{"formula": "Cs₂Tc(PO₄)₂", "sg": "P3̄, no. 147", "xc": "DFT (r2SCAN)", "density [g/cm³]": 4.10, "energy above competing phases [meV/atom]": 7, "cohesive energy [eV/atom]": 5.12}
{"formula": "LiPd₂F₆", "sg": "P4₂nm, no. 102", "xc": "DFT (r2SCAN)", "density [g/cm³]": 4.88, "cohesive energy [eV/atom]": 3.50}
{"formula": "NiPtO₃", "sg": "R3c, no. 161", "xc": "r²SCAN+U", "density [g/cm³]": 9.61, "energy above competing phases [meV/atom]": 21}
{"formula": "NaNdS₂", "sg": "R3̄m, no. 166", "xc": "r²SCAN+rVV10", "density [g/cm³]": 4.01, "energy above competing phases [meV/atom]": -72}
{"formula": "LiCoRhSb", "sg": "P4/nmm, no. 129", "xc": "DFT (r2SCAN)", "density [g/cm³]": 8.85, "energy above competing phases [meV/atom]": 150, "cohesive energy [eV/atom]": 3.89, "states at Fermi level [per eV per atom]": 0.36}
{"formula": "Tl₂HgTe₂", "sg": "P2₁/c, no. 14", "xc": "r²SCAN+rVV10", "density [g/cm³]": 8.11, "energy above competing phases [meV/atom]": 65, "cohesive energy [eV/atom]": 2.30}
{"formula": "Sc2Ni3Sn2", "sg": "P-4m2", "xc": "DFT (PBE)", "density [g/cm³]": 6.96, "energy above competing phases [meV/atom]": 1, "cohesive energy [eV/atom]": 4.71, "states at Fermi level [per eV per atom]": 0.61}
{"formula": "CsAgC₄Cl₂", "sg": "P2₁/m, no. 11", "xc": "r²SCAN+rVV10", "density [g/cm³]": 4.03, "energy above competing phases [meV/atom]": 37, "cohesive energy [eV/atom]": 5.40, "states at Fermi level [per eV per atom]": 0.00}
{"formula": "RhTe₆Br₃", "sg": "R3̄c, no. 167", "case": "no spin", "xc": "DFT (PBE)", "density [g/cm³]": 4.62, "cohesive energy [eV/atom]": 2.76}
{"formula": "NiFeF6", "sg": "C2/m", "xc": "r²SCAN+U", "density [g/cm³]": 3.71}
{"formula": "Pd2As", "sg": "Imm2", "case": "no spin", "xc": "DFT (r2SCAN)", "density [g/cm³]": 9.75, "cohesive energy [eV/atom]": 4.04, "states at Fermi level [per eV per atom]": 0.346, "expt.": "Pd2As (palladoarsenide, P2/m): density 10.4 g/cm³"}
{"formula": "Li₅Cr₂O₇", "sg": "C2/c, no. 15", "xc": "r²SCAN+U+rVV10", "density [g/cm³]": 3.64, "energy above competing phases [meV/atom]": 29}